First-principles data

## ScCrAs2 (R-3m, rhombohedral)
SevenNet-l3i5 (machine-learned potential) results
frequency of the lowest Γ-point optical mode (negative values denote imaginary frequencies): 135.2 1/cm

## CaIrPtSi2 (P4/nmm, tetragonal)
PET-OMAD-S (machine-learned potential) results
frequency of the lowest Γ-point optical mode (negative values denote imaginary frequencies): 59.26 1/cm

## SrInP (P4/nmm)
DFT (PBEsol) results
frequency of the lowest Γ-point optical mode (negative values denote imaginary frequencies): 53.82 1/cm

## HfSeH2 (R-3m, rhombohedral)
rVV10 results
frequency of the lowest Γ-point optical mode (negative values denote imaginary frequencies): 41.02 1/cm

## Sc2Ti2Sn2O (I4/mmm, tetragonal)
DFT (PBEsol) results
frequency of the lowest Γ-point optical mode (negative values denote imaginary frequencies): 83.64 1/cm

## CdBiS2Cl (C2/m, monoclinic)
DFT (PBEsol) results
frequency of the lowest Γ-point optical mode (negative values denote imaginary frequencies): 36.69 1/cm

## SbP5 (P2_1/m, monoclinic)
SevenNet-l3i5 (machine-learned potential) results
frequency of the lowest Γ-point optical mode (negative values denote imaginary frequencies): 48.44 1/cm

## AsSeCl (P3m1)
PET-OMAD-S+D3(BJ) (machine-learned potential) results
frequency of the lowest Γ-point optical mode (negative values denote imaginary frequencies): 116.2 1/cm

## Bi2Sb2S3Se3 (Pmc2_1, orthorhombic)
rVV10 results
frequency of the lowest Γ-point optical mode (negative values denote imaginary frequencies): 15.85 1/cm

## BaMnAs2O8 (C2/m, monoclinic)
PET-OMat-S (machine-learned potential) results
remark: not the ground state
frequency of the lowest Γ-point optical mode (negative values denote imaginary frequencies): 54.65 1/cm

## Y2SSe2 (Immm, orthorhombic)
DFT (PBEsol) results
frequency of the lowest Γ-point optical mode (negative values denote imaginary frequencies): 92.11 1/cm
mean clamped-ion dielectric constant: 7.422
mean long-wavelength refractive index: 2.724

## Ti3CN2 (Cmcm, orthorhombic)
MACE-MPA-0 (machine-learned potential) results
frequency of the lowest Γ-point optical mode (negative values denote imaginary frequencies): 212.6 1/cm

## Cr3CN (Cmcm, orthorhombic)
PET-OMat-S (machine-learned potential) results
frequency of the lowest Γ-point optical mode (negative values denote imaginary frequencies): 121.3 1/cm

## VW2CN2 (P-6m2, hexagonal)
DFT (PBEsol) results
frequency of the lowest Γ-point optical mode (negative values denote imaginary frequencies): 146.8 1/cm

## Zr4Cu3 (I4/mmm, tetragonal)
DFT (PBEsol) results
frequency of the lowest Γ-point optical mode (negative values denote imaginary frequencies): 73.34 1/cm

## Sc4Rh2CoPd (R-3m, rhombohedral)
PET-OMat-S (machine-learned potential) results
frequency of the lowest Γ-point optical mode (negative values denote imaginary frequencies): 100.8 1/cm

## Cs2RbNbOF5 (I4mm, tetragonal)
DFT (PBEsol) results
frequency of the lowest Γ-point optical mode (negative values denote imaginary frequencies): -46.57 1/cm

## SrAuZn3 (I4mm, tetragonal)
DFT (PBEsol) results
frequency of the lowest Γ-point optical mode (negative values denote imaginary frequencies): 64.37 1/cm

## Cu8Se (I4/mmm, tetragonal)
PET-MAD-S 1.6 (machine-learned potential) results
frequency of the lowest Γ-point optical mode (negative values denote imaginary frequencies): 89.22 1/cm

## Cu2PSe4 (I-42m)
SevenNet-l3i5 (machine-learned potential) results
frequency of the lowest Γ-point optical mode (negative values denote imaginary frequencies): 42.05 1/cm

## BeCuGaSe3 (Cm)
PET-OMAD-S+D3(BJ) (machine-learned potential) results
frequency of the lowest Γ-point optical mode (negative values denote imaginary frequencies): 63.99 1/cm

## PtCuAl4 (C2/m, monoclinic)
DFT (PBEsol) results
frequency of the lowest Γ-point optical mode (negative values denote imaginary frequencies): 77.50 1/cm

## Ti5Co7 (P-3m1, trigonal)
MACE-MPA-0 (machine-learned potential) results
frequency of the lowest Γ-point optical mode (negative values denote imaginary frequencies): 73.44 1/cm

## MnGaAl2 (I4/mmm, tetragonal)
DFT (PBEsol) results
frequency of the lowest Γ-point optical mode (negative values denote imaginary frequencies): 173.9 1/cm